{"formula": "Y3Pt12Sb", "sg": "P4/mmm", "xc": "DFT (r2SCAN)", "R(450 nm) [%]": 62, "R(550 nm) [%]": 56, "R(633 nm) [%]": 52, "R(650 nm) [%]": 52}
{"formula": "RbDyW2O8", "sg": "P-3m1", "xc": "DFT (r2SCAN)", "volume [Å³/atom]": 20}